Crystal & System & Theory & Remark & Result \\
\hline
freestanding (001)-oriented tetragonal Hf0.5Zr0.5O2 (P42/nmc) thin film with a thickness of 4 cation layers & indexed on a 3.6 × 3.6 × 5.2 Å cell, Hf and Zr in alternate planes, with 2 H2O taken up on each face per 26 Å² cell & HSE06 on r2SCAN+rVV10 geometries & the same calculation in r2SCAN+rVV10 missed its lab check; it may have no barrier to the lower form; only metastable & specific surface energy (mean of both faces, relative to the crystal and free H2O at 0 K) 0.1 J/m²; energy of adsorption on the initially bare film, per H2O (negative when energetically favoured) -0.931 eV \\
unsupported 6-cation-layer ZrO2 (100) slab cleaved from the antipolar Pbca phase & indexed on a 10.1 × 5.3 × 5.1 Å cell, with 2 × (O replaced by 2 F) on each face per 27 Å² cell & HSE06 on r2SCAN+rVV10 geometries & not checked against measurements & specific surface energy (mean of both faces, relative to the crystal and free HF and H2O at 0 K) -1.0 J/m²; total energy referenced to the monoclinic (P21/c) bulk crystal and isolated HF and H2O at T = 0 K -233.4 meV per cation; E_rel of the parent crystal (reference: bulk monoclinic P21/c) 55.1 meV per cation; E_sub per substitution of 2 F for one O on the pristine slab, using HF and producing H2O (negative when energetically favoured) -2.328 eV; absolute vacuum-level difference between the two surfaces 0.00 eV; change in ionization potential relative to the bare film (from the bulk VBM, averaged over both surfaces) 0.33 eV \\
free-standing HfO2 slab (parent phase: monoclinic P21/c, orientation: (011), cation layers: 8) & with 3 HF taken up on each face per 37 Å² cell & r2SCAN+rVV10 & not checked against measurements & specific surface energy (mean of both faces, relative to the crystal and free HF at 0 K) -0.9 J/m²; excess energy over the bulk monoclinic (P21/c) polymorph and free HF molecules at 0 K -247.9 meV per cation; energy of adsorption on the initially bare film, per HF (negative when energetically favoured) -2.199 eV \\